Calculated properties

With r2SCAN, we obtain for Na2UO4 (Pbam) (+1.5% shear strain between [100] and [010]) an average nearest-neighbor distance of 2.117 angstrom, a shortest U–neighbor distance in the first coordination shell of 1.915 angstrom and a maximum distance from U to its first-shell neighbors of 1.921 angstrom.